First-principles data

* Cu2TaNbO6 [C2/m]: r2SCAN+D3(BJ) energy of mixing from CuNbO3 and CuTaO3 in the C2/m structure 3.346 meV/atom